Computed values

formula, space group, case, method, remark, ΔE_sub [eV]
ordered Ge₀.₂₅Si₀.₇₅, Pmc2₁, "Ga dopant on a Ge site (Ga_Ge), 1/8 substitution", DFT-r2SCAN, -, 0.50
C15 CsBi₂, -, "Cd dopant on a Bi site (Cd_Bi), 1/16 substitution", PET-OMat-S (machine-learned potential), -, 0.27
C16 Al₂Cu, -, "Au dopant on a Cu site (Au_Cu), 1/8 substitution", MACE-MPA-0 (machine-learned potential), -, -0.16
ordered Hf₀.₇₅Ti₀.₂₅N, Pm3̄m, "Zr dopant on a Ti site (Zr_Ti), 1/4 substitution", LAK, doubtful: it includes the strain energy of another functional's geometry, 0.01